Crystal  Symmetry  System  Method  Remark  Smallest-magnitude principal value of the ¹¹⁹Sn hyperfine tensor [MHz]  ¹¹⁹Sn hyperfine A-tensor eigenvalue with the second-largest absolute value [MHz]  Principal ¹¹⁹Sn hyperfine coupling constant of largest magnitude [MHz]
InGaZnO₄  P2/m  V_Zn-Sn_In, Ga and Zn ordered in rows, charge 0, spin 1/2, on the In site with 6 O at a mean 2.19 Å, about C1 symmetry, nucleus: Sn with 6 O at 2.02 to 2.15 Å, part of the defect, 4.66 Å from the atom with the most spin  HSE06  this charge is never the stable one; the isotropic part lacks core polarization  14.8  16.4  16.5
diamond cubic Si  Fd-3m  Sn on Si's site next to interstitial Si, charge +1, spin 1/2, about Cs symmetry, nucleus: Sn with 5 Si at 2.52 to 2.68 Å, part of the defect, 2.68 Å from the atom with the most spin  HSE06  this charge is never the stable one; rough, as it's sensitive to the k-mesh; the isotropic part lacks core polarization  -9.41  -10.7  -21.8
rutile SnO2  P42/mnm  Mg on Sn's site, charge 0, spin 1, about C2v symmetry, nucleus: Sn with 6 O at 2.03 to 2.08 Å, 3.58 Å from the atom with the most spin, mean of 4 alike  HSE06  the isotropic part lacks core polarization  9.52  11.2  11.6
alpha-quartz SiO2  P3221  C on O's site next to Sn on Si's site, charge -1, spin 1/2, about C1 symmetry, nucleus: Sn with 3 O at 1.96 Å and 1 C at 2.02 Å, part of the defect, 2.02 Å from the atom with the most spin  HSE06  the isotropic part lacks core polarization  619  712  727
GaN  -  V_Ga-Sn_Ga, charge -1, spin 1/2, about C1 symmetry, nucleus: Sn with 4 N at 1.96 to 2.11 Å, part of the defect, 4.63 Å from the atom with the most spin  HSE06  the isotropic part lacks core polarization  7.20  8.01  8.64